{"formula": "CaCoTeO6", "sg": "Cc", "xc": "r2SCAN+U", "absolute value of eQV_zz/h at the cobalt nucleus [MHz]": 173, "maximum cobalt nuclear quadrupole resonance (NQR) frequency [MHz]": 37.2, "electric field gradient (EFG) V_zz at tellurium nuclei [×10²¹ V/m²]": 6.85, "η_Q(Te)": 0.21}